First-principles data

According to r2SCAN meta-GGA, ε-FeSi-type NiSi has a calculated band gap of 0.00 eV. Experiment gives NiSi (Pnma) a band gap of 0 eV (metallic, no gap).
According to HSE06 hybrid DFT, TlGaSe3 [P21/c, No. 14] has a calculated band gap of 2.23 eV.
According to anisotropic Eliashberg theory in r2SCAN, Y4N3 [R-3m] has a superconducting temperature by anisotropic Eliashberg theory in r2SCAN, with any correction for spin-orbit coupling of 0.0 K.
At the isotropic Eliashberg theory in PBEsol level, ordered ScSe0.75S0.25 [Cmmm, No. 65] shows a superconducting temperature by isotropic Eliashberg theory of 0.9 K.
According to Boltzmann equation in r2SCAN+rVV10, Cu2Ga2Te3S [C2] has a share of the lattice thermal conductivity that is tunnelling between modes at 300 K by the Boltzmann equation in r2SCAN of 0.76 %, a ratio of the best direction's lattice thermal conductivity to the worst's at 300 K by the Boltzmann equation in r2SCAN of 1.07, a lattice thermal conductivity in its worst direction at 300 K by the Boltzmann equation in r2SCAN of 7.83 W/(m K), a mean width of the phonons, as a share of their frequency, at 300 K by the Boltzmann equation in r2SCAN of 1.29 % and a mean lattice thermal conductivity at 300 K by the Boltzmann equation in r2SCAN of 8.10 W/(m K).
At the HSE06 hybrid DFT level, monazite-type LaAsO4 shows a lattice thermal conductivity in its best direction at 300 K by the Boltzmann equation in HSE06 of 2.78 W/(m K).
At the r2SCAN+rVV10 level, Cs4Re6S13 [C2/c, No. 15] shows a bulk modulus of 35 GPa.
According to r2SCAN+U, PaVO5 [Pma2, No. 28] has a calculated least direct gap of 2.11 eV and a calculated band gap with spin-orbit coupling of 1.80 eV.
According to r2SCAN+rVV10, HfMoP [P-62m, No. 189] has a volume of 15.5 Å³ per atom.
At the r2SCAN meta-GGA level, BaAg4Ge2 [R-3m, No. 166] shows a density of 7.64 g/cm³, an energy above competing phases of 97 meV/atom, a cohesive energy of 3.21 eV/atom and a states at Fermi level of 0.33 per eV per atom.
According to AMSET without the carriers' screening of phonons (r2SCAN's bands fitted to HSE06's, with spin-orbit coupling), Ca3SnF2 [Pnma] (temperature: 600, bands: hse06, carriers: holes, doping: 19) has a mobility of holes at 600 K by AMSET of 2 cm²/(V s), a mobility of holes at 600 K by AMSET along the second-best axis of 2 cm²/(V s), a share of polar phonons in the pure crystal's scattering of holes at 600 K of 93 %, a rate at which polar phonons scatter holes in the pure crystal at 600 K of 427.2 per ps, a mobility with 10¹⁹ holes per cm³ at 600 K by AMSET of 2 cm²/(V s) and a conductivity with 10¹⁹ holes per cm³ at 600 K by AMSET of 3 S/cm.
According to r2SCAN+U, Ca3Cu2O5 [Immm] has a formation energy of -2.31 eV per atom.
According to r2SCAN, for the best-conducting or the mean polarisation, HfTaNi6 [P-6m2, No. 187] (wavelength: 1240, thickness: 10) (remark: above a zero of ε1 at 0.73 eV that is too damped to count) has an energy of the lowest plasmon for the best-conducting or the mean polarisation of 10.71 eV.
According to r2SCAN meta-GGA, BaZnB2O5 [C2, No. 5] has a bulk modulus of 61 GPa.
According to r2SCAN meta-GGA, ZnTiN2 [Pna21, No. 33] has a volume of 12.0 Å³ per atom.
According to HSE06 hybrid DFT, BeCdSn2P4 [I-4, No. 82] has a complexity factor of the holes in HSE06 of 1.2, a hole mass in HSE06, in the lightest direction of 0.39 mₑ, a hole mass in HSE06, in the heaviest direction of 0.48 mₑ, a least vertical distance from the holes' band to the next, near its edge, in HSE06 of 0.06 eV, an assured complexity factor of the holes in HSE06 of 1.2 and an assured density-of-states mass of the holes in HSE06 of 0.47 mₑ.
At the HSE06 with spin-orbit coupling where it matters, over all directions level, MgBeSn2P4 [I-4] shows a mean electron effective mass of 0.30 electron masses.
According to r2SCAN meta-GGA, Sc3IrAg2 [P-3m1] has a net magnetic moment of 0.00 μB per atom.
At the r2SCAN meta-GGA level, BaInAlTe4 [P4/nbm] shows a density of 4.90 g/cm³, an energy above competing phases of 0 meV/atom and a cohesive energy of 3.48 eV/atom.
According to r2SCAN meta-GGA, Sc6CN2 [C2/m, No. 12] has a shear modulus of 61 GPa and a Young's modulus of 152 GPa.
According to r2SCAN+U+rVV10, MnVO4 [Cmcm] has a density of 4.05 g/cm³ and an energy above competing phases of 41 meV/atom.
At the r2SCAN+rVV10 level, Na3Mg2SbO6 [C2/m, No. 12] shows a bulk modulus of 110 GPa.
At the r2SCAN meta-GGA level, RbLuMgS3 [Cmcm, No. 63] shows a net magnetic moment of 0.00 μB per atom.
According to r2SCAN+D4, Nb2Te [P4/nmm, No. 129] has a barrier to sliding of 4.97 meV/Å² and a barrier to sliding, at the harder gap if there are two of 4.97 meV/Å².
At the r2SCAN+D4 level, Ti3Se2S4 [P3m1, No. 156] shows a width of the hyperbolic range of photon energy of 0.00 eV, a chroma C* of 18, a lightness L* of 69, a redness a* of -1, a yellowness b* of 18 and a share of sunlight that a flat surface absorbs of 60 %.
According to derived from Berry phases for the Born charges (r2SCAN+U), gamma-CoV2O6 [P-1, No. 2] has a largest principal Born charge of V of 5.91 e.
At the r2SCAN meta-GGA level, Sr6BiAl(BO3)6 [R-3] shows a lattice thermal conductivity along a at 300 K by the Boltzmann equation in r2SCAN of 1.55 W/(m K), a lattice thermal conductivity along b at 300 K by the Boltzmann equation in r2SCAN of 1.55 W/(m K), a lattice thermal conductivity along c at 300 K by the Boltzmann equation in r2SCAN of 1.82 W/(m K), a free path beyond which half of the heat is carried at 300 K by the Boltzmann equation in r2SCAN of 21.5 nm, a mean lattice thermal conductivity with one isotope of each element at 300 K by the Boltzmann equation in r2SCAN of 1.65 W/(m K) and a share of the heat-carrying phonons' scattering that is by four-phonon collisions at 300 K by the Boltzmann equation in r2SCAN of 8.7 %.
According to r2SCAN+rVV10, K6ZnBi5 [Pmmn] has a shear modulus of 9 GPa and a Young's modulus of 23 GPa.
At the DD-r2SCANH with spin-orbit coupling level, TaVO5 [P212121, No. 19] shows an excess of the least direct gap over the band gap by DD-r2SCANH of 0.07 eV.
According to a thermal average over PBEsol's bands (fitted to HSE06's), ZnAlON [Pmc21, No. 26] has an electrons' conductivity mass on HSE06's bands of 0.291 mₑ.
According to phonons alone in r2SCAN, at 300 K, YC [C2/m, No. 12] has a mean free path of electrons at 300 K in r2SCAN, with any correction for spin-orbit coupling of 3.6 nm and a phonon-limited resistivity at 300 K in r2SCAN, with any correction for spin-orbit coupling of 60.42 μΩ cm.
At the r2SCAN meta-GGA level, Sc2Rh3Au3 [P4mm, No. 99] shows a formation energy of -0.70 eV per atom.